Crystal & Theory & Remark & Result \\
\hline
SiI2N(CH3)2 adsorbed on Si-terminated TiSi(210) (axes b < c < a) & rev-vdW-DF2 & this method missed its lab check; some starts fell apart, so it may be short-lived & formation energy referenced to gas-phase CH$_4$, NH$_3$, SiH$_4$, HI and H$_2$ -2.21 eV \\
CHCHCHCHCHC/γ-TiAl(110) (Al-terminated) & rev-vdW-DF2 & this method missed its lab check & reaction energy of formation from gaseous CH$_4$ and gaseous H$_2$ 6.26 eV \\